Calculated properties

HSE06 ΔSCF on r2SCAN+rVV10 geometries run on α-cristobalite SiO2(101) surface with 2.4 OSi(CH3)3 and 2.4 OH groups per nm², C atom (in a molecule with no bond to the surface; bonded to 3 H and N; one of 8 alike) of intact adsorbed Zr(NMe2)4, coverage 0.61 per nm² (remark: its lab check passed, but had no case like this; one of several forms of this termination) finished: C 1s BE (vs. E_vac of the adsorbate-free surface, one-point calibration to experiment) = 290.12 eV
r2SCAN ΔSCF on r2SCAN+rVV10 geometries run on bare β-Si3N4(10-10), C atom (in C3H9Si; bonded to 3 H and Si; C-Si 1.88 Å) of reacted SiMe3Cl (split into C3H9Si (on N) and Cl (on Si)), coverage 0.76 per nm² (remark: its lab check passed, but had no case like this; other products may be lower) finished: C 1s BE (vs. E_vac of the adsorbate-free surface, one-point calibration to experiment) = 289.56 eV
r2SCAN ΔSCF on r2SCAN+rVV10 geometries run on clean C54 TiSi2(001) surface, C atom (in C6MoO5; bonded to Mo, and to 2 Si and 2 Ti of the surface) of reacted Mo(CO)6 (split into C6MoO5 (on Si and Ti) and O (on Si and Ti)), coverage 0.64 per nm² (remark: its lab check passed, but had no case like this; the thin slab distorts; the surface is metastable, as it has a lower form; other products may be lower) finished: C 1s BE (vs. E_F, one-point calibration to experiment) = 282.76 eV
PBEsol ΔSCF on r2SCAN+rVV10 geometries run on clean InAs(110), C atom (in C6H18HfN3; bonded to 3 H and N; one of 6 alike) of the adsorbed product of the step Hf(NMe2)4 → Hf(NMe2)3* + NMe2*, coverage 0.64 per nm² (remark: its lab check passed, but had no case like this; the product may have lower forms) finished: C 1s BE (vs. E_vac of the adsorbate-free surface, one-point calibration to experiment) = 290.32 eV